DFT results

Calculations on SrEuHg4Sn4 (P4mm, no. 99) with DFT (r2SCAN) yield a spin polarisation near the Fermi level of 10.19 % and a largest spin moment on one atom of 6.600 μB. Calculations on Al8N4AsP3 (Cm, no. 8) (uniaxially strained by +2.25% along [010]) with DFT (PBEsol) yield a calculated band gap of 0.00 eV.